cubic ZrNiPdGa in No. 216; DFT (r2SCAN); average QTAIM atomic volume of Zr 12.9 Å^3; average QTAIM atomic volume of Ni 14.9 Å^3; average QTAIM atomic volume of Pd 18.6 Å^3; average QTAIM atomic volume of Ga 14.8 Å^3